| compound | symmetry | case | method | remark | computed energy band gap [eV] |
|---|---|---|---|---|---|
| silver sulfide (Ag2S3) | Fdd2, No. 43 | (100) facet, thickness t = 9.0 Å | GGA-PBEsol | - | 0.73 |
| K3NbO2Se2 | Fmm2, No. 42 | - | HSE | - | 3.78 |
| yttrium platinum telluride (Y2PtTe) | - | film with its surfaces parallel to the (11-20) planes, approximately 12 Å thick, indexed in the ordered unit cell, with Pd on the outermost Pt sites | HSE | - | 0.00 |
| KMnSbI6(11-20) surface | P312, No. 149 | thickness t = 15.1 Å | r²SCAN | - | 2.35 |
| TlCoBiCl6 | P312 | (11-20) surface, 10.0 Å film | GGA-PBEsol | doubtful: the gap is so narrow that the bands may be crossed or inverted | 0.06 |
| V-Cr-Mn compound V4CrMn3 | P4/mmm, No. 123 | - | GGA-PBEsol | - | 0.00 |
| Nb3WCN3(11-20) surface | P3m1, No. 156 | thickness t = 4.4 Å | r2SCAN+D3(BJ)-ATM | - | 0.00 |
| CsGaBr4 | Pnma | (100) surface, 18.2 Å film | GGA-PBEsol | - | 3.31 |